Simulation summary

When the band of the O-H stretch of OH bonded to Hf (the 3rd highest in wavenumber of 3 such; one mode per cell) at the reacting site before the step Hf-O-H* + SiCl4 → Hf-O-SiCl3* + HCl (earlier: HfCl4 binds at O-H and loses Cl as HCl, then H2O replaces the grafted group's Cl with OH, releasing HCl (three times)) on α-cristobalite SiO2(101) surface with 4.9 single silanol groups per nm² (simulation cell of 1.6 nm²) is calculated with DFT (PBEsol), the mean length of the stretching bonds is 0.973 Å.